DFT results

Task: estimate the DFT (r2SCAN) result for Cr2Ti2C3 (R-3m) (remark: without LO-TO splitting).
Answer: ω_max(Γ) 706 1/cm

Task: estimate the PET-OMat-S (machine-learned potential) result for GaAg2Ca (R-3m) (remark: without LO-TO splitting).
Answer: ω_max(Γ) 180 1/cm

Task: estimate the DFT-PBEsol result for Ti2NbZn3 (P4/mmm) (remark: without LO-TO splitting).
Answer: ω_max(Γ) 258 1/cm

Task: estimate the DFT-PBEsol result for RuCs4O4 (I4/m) (remark: not the ground state; without LO-TO splitting).
Answer: ω_max(Γ) 668 1/cm

Task: estimate the MACE-MPA-0 (machine-learned potential) result for Co2Sc7Se2 (Imm2) (remark: without LO-TO splitting).
Answer: ω_max(Γ) 235 1/cm

Q: What does MACE-MPA-0 (machine-learned potential) give for Al2MoTi3 (P-3m1) (remark: without LO-TO splitting)?
A: The ω_max(Γ) is 335 1/cm.

Q: What does DFT-PBEsol give for Ta2WMo (P4mm) (remark: without LO-TO splitting)?
A: The ω_max(Γ) is 249 1/cm.

Task: estimate the PET-OMAD-S (machine-learned potential) result for NbMo (P4/nmm) (remark: without LO-TO splitting).
Answer: ω_max(Γ) 249 1/cm

Task: estimate the DFT-PBEsol result for Mg2Pt4Pd2B (I4/mmm) (remark: without LO-TO splitting).
Answer: ω_max(Γ) 655 1/cm

Task: estimate the DFT-PBEsol result for ScHf2Zr4 (R-3m) (remark: without LO-TO splitting).
Answer: ω_max(Γ) 154 1/cm

Task: estimate the vdW-DF-C09 result for SrLa2 (P-3m1) (remark: without LO-TO splitting).
Answer: ω_max(Γ) 103 1/cm

Q: What does DFT-PBEsol give for Zn4HgSTe4 (Imm2) (remark: without LO-TO splitting)?
A: The ω_max(Γ) is 310 1/cm.

Q: What does PET-OMAD-S+D3(BJ) (machine-learned potential) give for LaHCl2 (R3m) (remark: without LO-TO splitting)?
A: The ω_max(Γ) is 1234 1/cm.

Q: What does SevenNet-l3i5 (machine-learned potential) give for Mo9W2 (C2/m) (remark: without LO-TO splitting)?
A: The ω_max(Γ) is 208 1/cm.

Task: estimate the MACE-MPA-0 (machine-learned potential) result for Co4Ir3 (P-1) (remark: without LO-TO splitting).
Answer: ω_max(Γ) 219 1/cm

Task: estimate the DFT-PBEsol result for CsIBr2 (R-3m) (remark: without LO-TO splitting).
Answer: ω_max(Γ) 168 1/cm